Calculated properties

We ran a mean-field microkinetic model on rev-vdW-DF2 (worse than guessing on published processes) on thermal ALD of TiSi2 on Si-terminated C54-TiSi2(111) from TiBr4, then SiH3CH3 (doses: 10 Pa for 2 s then 100 Pa for 10 s, with 5 s purges) (remark: this model missed its lab check; saturation is unsure, as dense layers rebuild the surface; no growth of TiSi2, with solid C favoured; that may be false, as this functional puts deposition too far uphill) and found that its net Si atom uptake per ALD cycle at 300 °C is 0.00 atoms/nm², its net Ti atom uptake per ALD cycle at 300 °C is 0.00 atoms/nm², its net Si atom uptake per ALD cycle at 400 °C is 0.00 atoms/nm² and its net Ti atom uptake per ALD cycle at 400 °C is 0.00 atoms/nm².